| Compound | Symmetry | Method | ΔE_f [eV/atom] |
|---|---|---|---|
| CsHoCoSe3 | Cmcm | r²SCAN+rVV10 | -1.5 |
| Zn3Al | R-3m, rhombohedral | DFT-r2SCAN | 0.0 |